Computed values

ordered Pt3Al0.5In0.5 [No. 123], P4/mmm order with 67% unlike pairs | PBEsol | mean atomic volume: 15 Å³ per atom
Ba2HgAs2 [No. 36], -2.4% biaxial strain in the (001) plane | r²SCAN | mean atomic volume: 32 Å³ per atom
K2LiGaF6 [No. 225], at 10 GPa | PBEsol | mean atomic volume: 11 Å³ per atom
BaRhTeO6 [No. 149] | optPBE-vdW | mean atomic volume: 16 Å³ per atom
MoIrRu3Ni3 [No. 115] | HSE06 | mean atomic volume: 13 Å³ per atom
Cu2MnHfS4 [No. 121], +2% biaxial strain in the (010) plane | PBEsol | mean atomic volume: 20 Å³ per atom
Ti5Co4Ag [No. 123], +1% uniaxial strain along [110] | EAM (force field) (remark: doubtful: it relaxed to a cell whose proportions differ from the given one's by over 8%) | mean atomic volume: 15 Å³ per atom
Ir3Te2 [No. 155] | PET-OMat-S (machine-learned potential) | mean atomic volume: 20 Å³ per atom